Calculated properties

binary-encounter-Bethe (BEB) theory on G0W0 levels//ωB97X-D3(BJ) run on gaseous WOCl4(NCMe), name: (acetonitrile)tetrachlorooxotungsten (remark: not checked against measurements) finished: total ionization cross section at an incident electron energy of 12 eV = 0.673 Å², total ionization cross section at an incident electron energy of 15 eV = 3.79 Å², total ionization cross section at an incident electron energy of 20 eV = 10.0 Å², total ionization cross section at an incident electron energy of 30 eV = 18.5 Å², total ionization cross section at an incident electron energy of 50 eV = 25.3 Å², total ionization cross section at an incident electron energy of 70 eV = 26.6 Å²
binary-encounter-Bethe (BEB) theory on G0W0 levels//ωB97X-D3(BJ) run on gaseous HfCl2Br2, name: dibromodichlorohafnium (remark: not checked against measurements) finished: total ionization cross section at an incident electron energy of 12 eV = 0.233 Å², total ionization cross section at an incident electron energy of 15 eV = 3.08 Å², total ionization cross section at an incident electron energy of 20 eV = 8.07 Å², total ionization cross section at an incident electron energy of 30 eV = 14.1 Å², total ionization cross section at an incident electron energy of 50 eV = 18.3 Å², total ionization cross section at an incident electron energy of 70 eV = 18.8 Å²
binary-encounter-Bethe (BEB) theory on Hartree-Fock orbitals with an ωB97M-V threshold run on gaseous TaCl4(NSi2H6), name: tetrachloro(disilylamido)tantalum (remark: not checked against measurements) finished: total ionization cross section at an incident electron energy of 12 eV = 0.190 Å², total ionization cross section at an incident electron energy of 15 eV = 2.27 Å²